Simulation summary

HSE06-D3(BJ)//r2SCAN+rVV10 run on non-crystalline SiO2 with 4.1 surface OH groups per square nanometer, reaction O-H* + CoCp2 → O-Co(C5H5)* + CpH (CoCp2 = bis(cyclopentadienyl)cobalt) at a full inhibitor layer of bis(dimethylamino)dimethylsilane (bound by SiMe2(NMe2)2 + H* → SiC4H12N* + C2H7N; 2.1 per nm²), slab cell with a surface area of 1.45 nm² (remark: not checked against measurements; one patch of a glass that a learned potential made; the slab has a lower form) finished: transition-state energy (relative to the separated reactants) = 1.97 eV, activation barrier (from the adsorbed state) = 2.73 eV, shift of the transition-state energy by the inhibitor (inhibited less uninhibited surface, each at its best site) = 1.83 eV, reaction energy (from the separated reactants to the adsorbed products) = 0.54 eV
optB88-vdW//r2SCAN+rVV10 run on clean Ru(0001) surface, reaction [C5H6O2]H* + Ti(NMe2)4 → [C5H6O2]Ti(NMe2)3* + HNMe2 (Ti(NMe2)4 = tetrakis(dimethylamido)titanium) at a full inhibitor layer of acetylacetone (enol) (bound by Hacac → C5H7O2* + ½ H2; 2.5 per nm²), slab cell with a surface area of 1.57 nm² (remark: not checked against measurements) finished: transition-state energy (relative to the separated reactants) = -0.42 eV, activation barrier (from the adsorbed state) = 0.70 eV, reaction energy (from the separated reactants to the adsorbed products) = -1.12 eV, reaction energy (from the separated reactants to the separated products) = -0.74 eV